DFT results

HSE06 run on Al3Ir2NiTi3 in P-62m finished: density of states within about 0.4 eV of the Fermi level = 0.155 states/eV per atom
TM run on Bi2RuSc6 in P-62m, V_Sc^0 center (12-fold site), 27-atom simulation cell finished: density of states within about 0.4 eV of the Fermi level = 0.921 states/eV per atom